Simulation summary

With HSE06, we obtain for a (100) slab of triclinic Bi₂B₈O₁₅ in P1̄, #2 (BiB₂O₇-terminated, with BO beneath, from the bulk band edges) an electron affinity of 2.03 eV.